First-principles data

Task: estimate the SevenNet-0+D3(BJ) (machine-learned potential) result for In6GaPAs6 (No. 44).
Answer: formation energy from the elements -0.18 eV atom⁻¹

Task: estimate the r2SCAN meta-GGA result for Nb2CN (Pm) (-1% biaxial strain in the (100) plane).
Answer: lattice constant a 6.341 Å, b-axis length 3.115 Å, cell parameter along the c axis 8.844 Å, D_calc 8.053 g cm⁻³, average nearest-neighbor distance ⟨dNN⟩ 2.178 Å and longest center-to-vertex distance in the Nb coordination polyhedron 2.316 Å